Task: estimate the r²SCAN result for an O atom (bonded to 2 In and 2 Ga; 2.84 Å from the defect) at interstitial H (charge -1; as H on metal; nearest metals Ga at 1.6 Å, Ga at 2.9 Å, In at 2.9 Å, In at 3.0 Å and Ga at 3.2 Å) in amorphous In-Ga-O with In:Ga = 3:1 (remark: not checked against measurements; a learned potential made the glass; usually not the lowest form at this charge; without the cell's charged background, about 0.2 eV higher per unit of positive charge; with the core hole its sign may differ).
Answer: O 1s binding energy shift without final-state effects, relative to the O average in the defect-free film 0.22 eV and defect-induced initial-state shift in the O 1s binding energy of the same atom -0.17 eV

Task: estimate the r²SCAN result for an O atom (bonded to 2 In and 2 Ga; 2.76 Å from the defect) at an O vacancy holding one H (charge +1; as H on metal; the missing O was bonded to 1 In and 3 Ga; nearest metals Ga at 1.9 Å, Ga at 2.1 Å, Ga at 2.5 Å, In at 2.5 Å and Ga at 3.2 Å) in a-InGaZnO (In:Ga:Zn = 1:4:1) (remark: not checked against measurements; a learned potential made the glass; without the cell's charged background, about 0.2 eV higher per unit of positive charge; with the core hole its sign may differ).
Answer: O 1s binding energy shift without final-state effects, relative to the O average in the defect-free film -0.09 eV and defect-induced initial-state shift in the O 1s binding energy of the same atom 0.28 eV

Task: estimate the r²SCAN result for an O atom (bonded to 1 In, 1 Ga and 1 Zn; 2.70 Å from the defect) at an O vacancy holding one H (charge +1; as H on metal; the missing O was bonded to 2 In, 1 Ga and 1 Zn; nearest metals In at 2.0 Å, Zn at 2.1 Å, In at 2.4 Å, Ga at 3.0 Å and Ga at 3.3 Å) in a-InGaZnO (In:Ga:Zn = 1:3:2) (remark: not checked against measurements; a learned potential made the glass; without the cell's charged background, about 0.2 eV higher per unit of positive charge; with the core hole its sign may differ).
Answer: O 1s binding energy shift without final-state effects, relative to the O average in the defect-free film -0.05 eV and defect-induced initial-state shift in the O 1s binding energy of the same atom 0.29 eV

Task: estimate the r²SCAN result for an O atom (bonded to 1 In and 3 Zn; 2.82 Å from the defect) at an O vacancy holding two H (charge 0; as two H on metals; the missing O was bonded to 1 Ga and 3 Zn; nearest metals Ga at 1.6 Å, Zn at 2.1 Å, Zn at 2.2 Å, Zn at 2.7 Å and Zn at 3.4 Å) in a-InGaZnO (In:Ga:Zn = 1:3:6) (remark: not checked against measurements; a learned potential made the glass; with the core hole its sign may differ).
Answer: O 1s binding energy shift without final-state effects, relative to the O average in the defect-free film -0.04 eV and defect-induced initial-state shift in the O 1s binding energy of the same atom -0.15 eV

Task: estimate the r²SCAN result for an O atom (neighbours In at 2.10 Å (which has 3 O), In at 2.10 Å (5 O), In at 2.24 Å (6 O); 2.3 Å from the defect) at an O vacancy (charge 0; the missing O was bonded to 4 In; nearest metals In at 1.4 Å, In at 2.0 Å, In at 2.4 Å, In at 2.8 Å and Zn at 3.7 Å) in amorphous In-Zn-O with In:Zn = 2:1 (remark: not checked against measurements; a learned potential made the glass; with the core hole its sign may differ).
Answer: O 1s binding energy shift without final-state effects, relative to the O average in the defect-free film 0.00 eV and defect-induced initial-state shift in the O 1s binding energy of the same atom 0.48 eV

Q: What does r²SCAN give for an O atom (bonded to 3 In and 1 Zn; 3.00 Å from the defect) at an O vacancy with one H 3.4 Å away (charge -1; as H on metal; the missing O was bonded to 3 In and 1 Zn; the metals nearest to the vacant site are Zn at 1.6 Å, In at 1.9 Å, In at 1.9 Å, In at 2.8 Å and In at 3.4 Å) in amorphous In-Zn-O with In:Zn = 1:1 (remark: not checked against measurements; a learned potential made the glass; it may ionize in a larger cell; metals trap two of the electrons, and in HSE06 such forms are almost never as stable as charge +1; without the cell's charged background, about 0.2 eV higher per unit of positive charge; with the core hole its sign may differ)?
A: The O 1s binding energy shift without final-state effects, relative to the O average in the defect-free film is 0.39 eV and the defect-induced initial-state shift in the O 1s binding energy of the same atom is 0.14 eV.

Task: estimate the r²SCAN result for an O atom (neighbours Zn at 1.94 Å (which has 5 O), In at 1.98 Å (6 O), In at 2.03 Å (6 O); 2.8 Å from the defect) at interstitial H (charge -1; as H on metal; nearest metals Ga at 1.6 Å, Zn at 1.9 Å, Zn at 3.1 Å, In at 3.2 Å and In at 3.3 Å) in a-InGaZnO (In:Ga:Zn = 2:1:3) (remark: not checked against measurements; a learned potential made the glass; usually not the lowest form at this charge; includes a lasting rearrangement of the glass; without the cell's charged background, about 0.2 eV higher per unit of positive charge; with the core hole its sign may differ).
Answer: O 1s binding energy shift without final-state effects, relative to the O average in the defect-free film -0.75 eV and defect-induced initial-state shift in the O 1s binding energy of the same atom -1.16 eV

Task: estimate the r²SCAN result for an O atom (bonded to 4 In; 2.71 Å from the defect) at an O vacancy (charge +2; the missing O was bonded to 4 In; nearest metals In at 2.2 Å, In at 2.6 Å, In at 2.7 Å, In at 2.8 Å and In at 3.6 Å) in amorphous In2O3 (remark: not checked against measurements; a learned potential made the glass; includes a lasting rearrangement of the glass; without the cell's charged background, about 0.2 eV higher per unit of positive charge; with the core hole its sign may differ).
Answer: O 1s binding energy shift without final-state effects, relative to the O average in the defect-free film 0.13 eV and defect-induced initial-state shift in the O 1s binding energy of the same atom 0.31 eV

Task: estimate the r²SCAN result for an O atom (bonded to 2 In and 1 Ga; 2.80 Å from the defect) at an O vacancy (charge +2; the missing O was bonded to 3 In; nearest metals In at 2.7 Å, In at 2.7 Å, Ga at 2.8 Å, In at 2.9 Å and In at 3.2 Å) in amorphous In-Ga-O with In:Ga = 1:1 (remark: not checked against measurements; a learned potential made the glass; without the cell's charged background, about 0.2 eV higher per unit of positive charge; with the core hole its sign may differ).
Answer: O 1s binding energy shift without final-state effects, relative to the O average in the defect-free film 0.07 eV and defect-induced initial-state shift in the O 1s binding energy of the same atom 0.27 eV

Q: What does r²SCAN give for an O atom (bonded to 4 Zn; 3.27 Å from the defect) at an O vacancy (charge 0; the missing O was bonded to 1 In, 1 Ga and 2 Zn; nearest metals Zn at 1.8 Å, In at 1.9 Å, Zn at 1.9 Å, Ga at 2.5 Å and Zn at 3.4 Å) in amorphous In-Ga-Zn oxide (In:Ga:Zn = 1:1:2) (remark: not checked against measurements; a learned potential made the glass; with the core hole its sign may differ)?
A: The O 1s binding energy shift without final-state effects, relative to the O average in the defect-free film is -0.43 eV and the defect-induced initial-state shift in the O 1s binding energy of the same atom is -0.05 eV.

Task: estimate the r²SCAN result for an O atom (bonded to 2 In and 1 Zn; to 3 In and 1 Zn without the defect; 3.96 Å from the defect) at an O vacancy holding one H (charge -1; as H on metal; the missing O was bonded to 2 In and 1 Ga; nearest metals Ga at 1.9 Å, In at 2.3 Å, In at 2.3 Å, In at 3.3 Å and In at 3.5 Å) in a-InGaZnO (In:Ga:Zn = 3:2:1) (remark: not checked against measurements; a learned potential made the glass; it may ionize in a larger cell; metals trap two of the electrons, and in HSE06 such forms are almost never as stable as charge +1; without the cell's charged background, about 0.2 eV higher per unit of positive charge; with the core hole its sign may differ).
Answer: O 1s binding energy shift without final-state effects, relative to the O average in the defect-free film -0.25 eV and defect-induced initial-state shift in the O 1s binding energy of the same atom -0.37 eV

Q: What does r²SCAN give for an O atom (bonded to 2 In and 2 Zn; 3.89 Å from the defect) at interstitial H (charge -1; as H on metal; nearest metals Zn at 1.7 Å, Zn at 1.7 Å, Zn at 2.1 Å, Zn at 2.6 Å and In at 3.1 Å) in amorphous In-Zn-O with In:Zn = 1:5 (remark: not checked against measurements; a learned potential made the glass; usually not the lowest form at this charge; without the cell's charged background, about 0.2 eV higher per unit of positive charge; with the core hole its sign may differ)?
A: The O 1s binding energy shift without final-state effects, relative to the O average in the defect-free film is 0.06 eV and the defect-induced initial-state shift in the O 1s binding energy of the same atom is 0.02 eV.

Q: What does r²SCAN give for an O atom (bonded to 3 Ga; 1.73 Å from the defect) at interstitial H (charge +1; as a hydroxyl; nearest metals Ga at 2.3 Å, In at 2.4 Å, Ga at 2.5 Å, In at 2.7 Å and Ga at 2.8 Å) in amorphous In-Ga-O with In:Ga = 1:5 (remark: not checked against measurements; a learned potential made the glass; without the cell's charged background, about 0.2 eV higher per unit of positive charge; with the core hole its sign may differ)?
A: The O 1s binding energy shift without final-state effects, relative to the O average in the defect-free film is 1.08 eV and the defect-induced initial-state shift in the O 1s binding energy of the same atom is 0.31 eV.

Task: estimate the r²SCAN result for an O atom (bonded to 5 Zn; 3.83 Å from the defect) at an O vacancy holding one H (charge -1; as H on metal; the missing O was bonded to 4 Zn; nearest metals Zn at 1.6 Å, Zn at 1.8 Å, Zn at 1.8 Å, Zn at 2.5 Å and Zn at 3.4 Å) in amorphous Ga-Zn oxide (Ga:Zn = 1:5) (remark: not checked against measurements; a learned potential made the glass; metals trap two of the electrons, and in HSE06 such forms are almost never as stable as charge +1; without the cell's charged background, about 0.2 eV higher per unit of positive charge; with the core hole its sign may differ).
Answer: O 1s binding energy shift without final-state effects, relative to the O average in the defect-free film -0.45 eV and defect-induced initial-state shift in the O 1s binding energy of the same atom -0.04 eV

Task: estimate the r²SCAN result for an O atom (bonded to 3 Ga; 2.86 Å from the defect) at interstitial H (charge -1; as a hydroxyl; nearest metals Ga at 2.5 Å, Zn at 2.5 Å, Ga at 2.5 Å, Ga at 2.7 Å and Ga at 2.8 Å) in amorphous Ga-Zn-O with Ga:Zn = 2:1 (remark: not checked against measurements; a learned potential made the glass; metals trap two of the electrons; without the cell's charged background, about 0.2 eV higher per unit of positive charge; with the core hole its sign may differ).
Answer: O 1s binding energy shift without final-state effects, relative to the O average in the defect-free film -0.18 eV and defect-induced initial-state shift in the O 1s binding energy of the same atom -0.82 eV

Task: estimate the r²SCAN result for an O atom (bonded to 2 Ga and 1 Zn; 3.10 Å from the defect) at an O vacancy with one H 3.9 Å away (charge -1; as H on metal; the missing O was bonded to 4 Zn; the metals nearest to the vacant site are Zn at 1.6 Å, Zn at 1.8 Å, Zn at 1.9 Å, Zn at 2.1 Å and Zn at 2.9 Å) in amorphous Ga-Zn oxide (Ga:Zn = 1:2) (remark: not checked against measurements; a learned potential made the glass; it may ionize in a larger cell; metals trap two of the electrons, and in HSE06 such forms are almost never as stable as charge +1; without the cell's charged background, about 0.2 eV higher per unit of positive charge; with the core hole its sign may differ).
Answer: O 1s binding energy shift without final-state effects, relative to the O average in the defect-free film -0.43 eV and defect-induced initial-state shift in the O 1s binding energy of the same atom 0.00 eV

Task: estimate the r²SCAN result for an O atom (bonded to 3 Ga; 2.40 Å from the defect) at an O vacancy holding one H (charge -1; as H on metal; the missing O was bonded to 3 Ga; nearest metals Ga at 1.6 Å, Ga at 1.7 Å, Ga at 2.1 Å, Ga at 3.2 Å and Ga at 3.6 Å) in amorphous Ga-Zn-O with Ga:Zn = 5:1 (remark: not checked against measurements; a learned potential made the glass; metals trap two of the electrons; without the cell's charged background, about 0.2 eV higher per unit of positive charge; with the core hole its sign may differ).
Answer: O 1s binding energy shift without final-state effects, relative to the O average in the defect-free film -0.20 eV and defect-induced initial-state shift in the O 1s binding energy of the same atom -0.04 eV

Q: What does r²SCAN give for an O atom (bonded to 3 In and 1 Ga; 3.54 Å from the defect) at an O vacancy (charge +2; the missing O was bonded to 2 In and 2 Ga; nearest metals Ga at 2.3 Å, Ga at 2.3 Å, In at 2.4 Å, In at 2.4 Å and In at 3.6 Å) in amorphous In-Ga-O with In:Ga = 2:1 (remark: not checked against measurements; a learned potential made the glass; without the cell's charged background, about 0.2 eV higher per unit of positive charge; with the core hole its sign may differ)?
A: The O 1s binding energy shift without final-state effects, relative to the O average in the defect-free film is 0.25 eV and the defect-induced initial-state shift in the O 1s binding energy of the same atom is -0.12 eV.

Q: What does r²SCAN give for an O atom (bonded to 3 Ga and 1 Zn; 2.72 Å from the defect) at an O vacancy holding two H (charge 0; as two H on metals; the missing O was bonded to 2 Ga and 1 Zn; nearest metals Ga at 1.7 Å, Zn at 2.6 Å, Ga at 2.6 Å, Ga at 3.1 Å and Ga at 3.1 Å) in amorphous In-Ga-Zn oxide (In:Ga:Zn = 1:2:1) (remark: not checked against measurements; a learned potential made the glass; includes a lasting rearrangement of the glass; with the core hole its sign may differ)?
A: The O 1s binding energy shift without final-state effects, relative to the O average in the defect-free film is 0.10 eV and the defect-induced initial-state shift in the O 1s binding energy of the same atom is -0.48 eV.

Task: estimate the r²SCAN result for an O atom (bonded to 3 Ga; 3.45 Å from the defect) at an O vacancy (charge 0; the missing O was bonded to 3 Ga; nearest metals Ga at 1.5 Å, In at 2.2 Å, Ga at 2.8 Å, Ga at 2.9 Å and Ga at 3.4 Å) in amorphous In-Ga-O with In:Ga = 1:2 (remark: not checked against measurements; a learned potential made the glass; with the core hole its sign may differ).
Answer: O 1s binding energy shift without final-state effects, relative to the O average in the defect-free film 0.65 eV and defect-induced initial-state shift in the O 1s binding energy of the same atom 0.26 eV

Q: What does r²SCAN give for an O atom (bonded to 1 In, 1 Ga and 1 Zn; to 1 In, 1 Ga and 2 Zn without the defect; 2.72 Å from the defect) at an O vacancy holding two H (charge 0; as two H on metals; the missing O was bonded to 4 Zn; nearest metals Zn at 1.9 Å, Zn at 1.9 Å, Zn at 1.9 Å, Zn at 2.2 Å and Ga at 3.5 Å) in a-InGaZnO (In:Ga:Zn = 5:1:6) (remark: not checked against measurements; a learned potential made the glass; with the core hole its sign may differ)?
A: The O 1s binding energy shift without final-state effects, relative to the O average in the defect-free film is 0.54 eV and the defect-induced initial-state shift in the O 1s binding energy of the same atom is -0.35 eV.

Q: What does r²SCAN give for an O atom (bonded to 1 In and 2 Ga; 2.75 Å from the defect) at an O vacancy holding one H (charge -1; as H on metal; the missing O was bonded to 2 In and 2 Ga; nearest metals Ga at 1.8 Å, In at 2.4 Å, Ga at 2.5 Å, In at 3.1 Å and In at 3.3 Å) in a-InGaZnO (In:Ga:Zn = 2:3:1) (remark: not checked against measurements; a learned potential made the glass; it may ionize in a larger cell; metals trap two of the electrons, and in HSE06 such forms are almost never as stable as charge +1; without the cell's charged background, about 0.2 eV higher per unit of positive charge; with the core hole its sign may differ)?
A: The O 1s binding energy shift without final-state effects, relative to the O average in the defect-free film is 0.22 eV and the defect-induced initial-state shift in the O 1s binding energy of the same atom is 0.33 eV.

Task: estimate the r²SCAN result for an O atom (bonded to 3 Ga; 3.61 Å from the defect) at an O vacancy holding one H (charge +1; as H on metal; the missing O was bonded to 3 Ga; nearest metals Ga at 1.8 Å, Ga at 2.2 Å, Ga at 2.3 Å, Ga at 3.1 Å and Ga at 3.6 Å) in amorphous Ga2O3 (remark: not checked against measurements; a learned potential made the glass; without the cell's charged background, about 0.2 eV higher per unit of positive charge; with the core hole its sign may differ).
Answer: O 1s binding energy shift without final-state effects, relative to the O average in the defect-free film -0.46 eV and defect-induced initial-state shift in the O 1s binding energy of the same atom -0.09 eV

Q: What does r²SCAN give for an O atom (of a hydroxyl; neighbours In at 2.21 Å (which has 5 O), In at 2.39 Å (5 O), In at 2.41 Å (5 O); H at 0.968 Å; 0.97 Å from the defect) at interstitial H (charge -1; as a hydroxyl; nearest metals In at 2.6 Å, In at 2.7 Å, In at 2.7 Å, In at 2.7 Å and In at 2.7 Å) in a-InGaZnO (In:Ga:Zn = 4:1:1) (remark: not checked against measurements; a learned potential made the glass; the structure isn't a minimum in HSE06; it may ionize in a larger cell; metals trap two of the electrons, and in HSE06 such forms are almost never as stable as charge +1; without the cell's charged background, about 0.2 eV higher per unit of positive charge; with the core hole its sign may differ)?
A: The O 1s binding energy shift without final-state effects, relative to the O average in the defect-free film is 0.87 eV and the defect-induced initial-state shift in the O 1s binding energy of the same atom is 0.69 eV.

Task: estimate the r²SCAN result for an O atom (bonded to 1 In and 2 Ga; 2.76 Å from the defect) at an O vacancy holding two H (charge +2; as one H on metal and a hydroxyl; the missing O was bonded to 2 Ga and 1 Zn; nearest metals Ga at 1.8 Å, Zn at 1.9 Å, Ga at 2.8 Å, Ga at 3.2 Å and In at 3.5 Å) in amorphous In-Ga-Zn oxide (In:Ga:Zn = 10:1:1) (remark: not checked against measurements; a learned potential made the glass; without the cell's charged background, about 0.2 eV higher per unit of positive charge; with the core hole its sign may differ).
Answer: O 1s binding energy shift without final-state effects, relative to the O average in the defect-free film -0.14 eV and defect-induced initial-state shift in the O 1s binding energy of the same atom -0.09 eV

Q: What does r²SCAN give for an O atom (bonded to 1 In and 3 Zn; 2.96 Å from the defect) at an O vacancy with one H 3.6 Å away (charge -1; as H on metal; the missing O was bonded to 2 In and 1 Zn; the metals nearest to the vacant site are In at 1.6 Å, In at 2.1 Å, In at 2.2 Å, Zn at 2.6 Å and Zn at 3.1 Å) in a-InGaZnO (In:Ga:Zn = 3:1:1) (remark: not checked against measurements; a learned potential made the glass; it may ionize in a larger cell; metals trap two of the electrons, and in HSE06 such forms are almost never as stable as charge +1; without the cell's charged background, about 0.2 eV higher per unit of positive charge; with the core hole its sign may differ)?
A: The O 1s binding energy shift without final-state effects, relative to the O average in the defect-free film is 0.28 eV and the defect-induced initial-state shift in the O 1s binding energy of the same atom is 0.33 eV.

Task: estimate the r²SCAN result for an O atom (bonded to 4 In; 3.99 Å from the defect) at an O vacancy with one H 4.1 Å away (charge +1; as H on metal; the missing O was bonded to 4 In; the metals nearest to the vacant site are In at 2.2 Å, In at 2.3 Å, In at 2.5 Å, In at 2.7 Å and Zn at 2.9 Å) in amorphous In-Zn oxide (In:Zn = 5:1) (remark: not checked against measurements; a learned potential made the glass; without the cell's charged background, about 0.2 eV higher per unit of positive charge; with the core hole its sign may differ).
Answer: O 1s binding energy shift without final-state effects, relative to the O average in the defect-free film 0.42 eV and defect-induced initial-state shift in the O 1s binding energy of the same atom 0.14 eV

Q: What does r²SCAN give for an O atom (bonded to 2 In and 1 Zn; 3.38 Å from the defect) at interstitial H (charge -1; as a hydroxyl; nearest metals Zn at 2.3 Å, Zn at 2.4 Å, In at 2.4 Å, Zn at 2.5 Å and Ga at 3.3 Å) in amorphous In-Ga-Zn oxide (In:Ga:Zn = 2:1:2) (remark: not checked against measurements; a learned potential made the glass; it may ionize in a larger cell; metals trap two of the electrons, and in HSE06 such forms are almost never as stable as charge +1; without the cell's charged background, about 0.2 eV higher per unit of positive charge; with the core hole its sign may differ)?
A: The O 1s binding energy shift without final-state effects, relative to the O average in the defect-free film is -0.44 eV and the defect-induced initial-state shift in the O 1s binding energy of the same atom is 0.03 eV.

Task: estimate the r²SCAN result for an O atom (neighbours Zn at 1.93 Å (which has 4 O), In at 2.05 Å (5 O), In at 2.13 Å (6 O); 3.23 Å from the defect) at an O vacancy (charge +2; the missing O was bonded to 3 Zn; nearest metals Zn at 2.1 Å, Zn at 2.2 Å, Zn at 2.8 Å, Zn at 2.8 Å and Zn at 3.2 Å) in amorphous In-Zn-O with In:Zn = 1:2 (remark: not checked against measurements; a learned potential made the glass; without the cell's charged background, about 0.2 eV higher per unit of positive charge; with the core hole its sign may differ).
Answer: O 1s binding energy shift without final-state effects, relative to the O average in the defect-free film -0.91 eV and defect-induced initial-state shift in the O 1s binding energy of the same atom -0.49 eV

Task: estimate the r²SCAN result for an O atom (bonded to 4 In; 2.92 Å from the defect) at an O vacancy with one H 2.2 Å away (charge -1; as H on metal; the missing O was bonded to 1 In and 2 Ga; the metals nearest to the vacant site are Ga at 1.0 Å, Ga at 1.8 Å, In at 2.7 Å, In at 3.0 Å and Zn at 3.4 Å) in a-InGaZnO (In:Ga:Zn = 2:1:1) (remark: not checked against measurements; a learned potential made the glass; metals trap two of the electrons, and in HSE06 such forms are almost never as stable as charge +1; without the cell's charged background, about 0.2 eV higher per unit of positive charge; with the core hole its sign may differ).
Answer: O 1s binding energy shift without final-state effects, relative to the O average in the defect-free film 0.03 eV and defect-induced initial-state shift in the O 1s binding energy of the same atom -0.23 eV

Q: What does PBEsol on HSE06 geometries give for the model's only O atom bonded to three Al and one Zn in the amorphous Al2O3 in a stack of amorphous Al2O3 on amorphous InGaZnO4 (remark: atoms' shifts narrowly missed their lab check; one small model of the interface)?
A: The initial-state O 1s chemical shift referenced to the mean peak position inside the amorphous Al2O3 layer is 0.23 eV.

Q: What does r²SCAN give for an O atom (bonded to 3 In and 1 Zn; 2.92 Å from the defect) at interstitial H (charge +1; as a hydroxyl; nearest metals Zn at 2.3 Å, Zn at 2.5 Å, In at 2.8 Å, In at 2.8 Å and In at 3.0 Å) in amorphous In-Zn oxide (In:Zn = 1:3) (remark: not checked against measurements; a learned potential made the glass; includes a lasting rearrangement of the glass; without the cell's charged background, about 0.2 eV higher per unit of positive charge; with the core hole its sign may differ)?
A: The O 1s binding energy shift without final-state effects, relative to the O average in the defect-free film is 0.24 eV and the defect-induced initial-state shift in the O 1s binding energy of the same atom is 0.15 eV.